- SiSn (F-43m): PBE length of lattice vector a 6.068 Å, density 4.364 g/cm3, mean nearest-neighbour (NN) spacing 2.627 Å, mean Sn–neighbor distance (4 nearest neighbors) 2.627 Å
- In2AlP3 (P3m1, trigonal), Ge at the P position (next to 1 Al and 3 In), on 1 of 12 sublattice sites: PBE length of lattice vector a 4.102 Å, lattice parameter c 10.21 Å, average distance from the dopant site to its 4 nearest neighbors 2.574 Å, relative change in volume per atom 1.086 %
- TaWS2Se2 (P3m1, trigonal), Sb at the Se position (next to 3 Ta), 25% Sb doping: PBE+D3(BJ) length of lattice vector a 3.249 Å, lattice parameter c 12.76 Å, average distance from the dopant site to its 3 nearest neighbors 2.997 Å, relative change in volume per atom 0.724 %
- CuNi (P4/mmm): PBEsol length of lattice vector a 2.484 Å, lattice parameter c 10.51 Å, density 9.393 g/cm3, mean nearest-neighbour (NN) spacing 2.456 Å, shortest nearest-neighbor distance 2.427 Å
- ordered Ge1.5Si1.5N4 (P-6, hexagonal), C at the N position (next to 3 Si), on 1 of 16 sublattice sites: PBEsol length of lattice vector a 7.899 Å, lattice parameter c 2.990 Å, average distance from the dopant site to its 3 nearest neighbors 1.823 Å, relative change in volume per atom 1.540 %
- Ga3NP2 (P3m1), C substituting for N, 1 in 4: PBEsol length of lattice vector a 3.605 Å, lattice parameter c 9.081 Å, average distance from the dopant site to its 4 nearest neighbors 2.059 Å, relative change in volume per atom -0.327 %
- moissanite-6H (SiC), B at the C position (site 3 of 3), on 1 of 24 sublattice sites: PBE length of lattice vector a 3.099 Å, lattice parameter c 15.26 Å, average distance from the dopant site to its 4 nearest neighbors 1.953 Å, relative change in volume per atom 0.905 %
- ZrBr3 (P6_3/mcm, hexagonal), Hf at the Zr position, on 1 of 6 sublattice sites: PBE+D3(BJ) length of lattice vector a 6.725 Å, lattice parameter c 6.176 Å, average distance from the dopant site to its 6 nearest neighbors 2.663 Å, relative change in volume per atom -0.186 %